| Compound | System | Functional | Remark | Smallest bond length d(S–F) [Å] | Largest bond length d(S–F) [Å] | Height relative to the topmost heavy atom of the surface before adsorption [Å] |
|---|---|---|---|---|---|---|
| bare hexagonal La2O3(0001) | S atom (in F4S; bonded to 4 F) of reacted SF6 (split into F4S (on La) and 2 × F (on La)), coverage 0.83 per nm² | r2SCAN+rVV10 | other products may be lower | 1.58 | 1.85 | 2.7 |